First-principles data

When NiSi [Pnma, orthorhombic] (MnP structure type (b < a < c), uniform triaxial tension) is calculated with RPBE (remark: not well converged with the k-mesh, so an early peak may not be real), the hydrostatic stress σh (tension positive) at 0.8% average linear strain is 3.49 GPa, the hydrostatic stress σh (tension positive) at 2% average linear strain is 8.06 GPa, the hydrostatic stress σh (tension positive) at 4% average linear strain is 13.9 GPa and the hydrostatic stress σh (tension positive) at 6% average linear strain is 17.9 GPa.